r2SCAN+rVV10 predicts that the band of the Si-O stretch of OH bonded to Si (mixed with the bend of OH bonded to Si; one mode per cell) at the reacting site after the step O-H* + HfCl4 → O-HfCl3* + HCl on Si(100)-(2×1):H,OH (one of each per dimer, OH at the same end of every dimer in a row) (cell covering 1.2 square nanometres) (remark: not checked against measurements; the product may have lower forms) has an IR band intensity per simulation cell (electric field along the surface normal) of 38 km/mol.
DFT (PBEsol) predicts that the band of the C-H stretch of CH bonded to two C and Hf (5 modes per cell) at the reacting site before the step O-Hf(C5H5)(NMe2)(OH)* + H2O → O-Hf(C5H5)(OH)2* + HNMe2 (earlier: HfCp(NMe2)3 binds at O-H and loses NMe2 as HNMe2, then H2O replaces the grafted group's NMe2 with OH, releasing HNMe2) on α-cristobalite SiO2(101) surface with 4.9 single silanol groups per nm² (cell covering 1.6 square nanometres) (remark: not checked against measurements; rough, from few k-points) has an in-plane IR intensity per cell (x + y) of 8.8 km/mol.
DFT (PBEsol) predicts that the band of the antisymmetric Si-C stretch of CH3 bonded to Si (mixed with the rock of CH3 bonded to Si; 2 modes per cell) at the reacting site after the step O-H* + SiMe3(NMe2) → O-SiMe3* + HNMe2 on amorphous InGaZnO4 with a surface OH density of 6.9 nm⁻² (cell covering 1.2 square nanometres) (remark: not checked against measurements; one small patch, and a learned potential made the glass; the product may have lower forms) has an IR band intensity per simulation cell (electric field along the surface normal) of 0.5 km/mol.
DFT (PBEsol) gives the band of the bend of OH bonded to two Al (mixed with the bend of OH bonded to two Al and Ti; the 3rd highest in wavenumber of 3 such; 2 modes per cell) at the reacting site after the step O-SiMe3* + TiCl4 → O-TiCl3* + SiMe3Cl (earlier: SiMe3(NMe2) binds at O-H and loses NMe2 as HNMe2) on hydroxyl-terminated α-Al2O3(0001) (15.3 μ-OH/nm²) (cell covering 1.4 square nanometres) (remark: not checked against measurements; the product may have lower forms; less sure, as it couples to atoms that were held; rough, from few k-points) an in-plane IR intensity per cell (x + y) of 380 km/mol.